Compound & Theory & Remark & Activation barrier from the adsorbed reactant [eV] \\
\hline
decomposition of adsorbed CHCCHCHCC to adsorbed CCHCHCC and adsorbed CH on the Ru(10-11) surface & optB88-vdW//rev-vdW-DF2 & the same calculation in rev-vdW-DF2 missed its lab check & 1.03 \\
reaction Mo(CH2CHCH2)Cp(CO)* → Mo(CH2CHCH2)(CO)* + (Cp)* on Mo(111) & RPBE//rev-vdW-DF2 & DFT didn't follow the whole path & 0.41 \\